DFT results

Task: estimate the DFT (r2SCAN) result for a neutral Rh-on-Ni antisite (RhNi) (next to 4 Nb, 4 Ni and 4 Rh) in Nb2Rh3Ni3 [Pmmm] (calculated in a cell of 32 atoms).
Answer: density of electronic states g(E) within roughly 0.4 eV on either side of the Fermi level 0.620 states/eV per atom

Task: estimate the DFT (r2SCAN) result for ordered Ta1.5Nb0.5Mo [P4/mmm].
Answer: density of electronic states g(E) within roughly 0.4 eV on either side of the Fermi level 0.960 states/eV per atom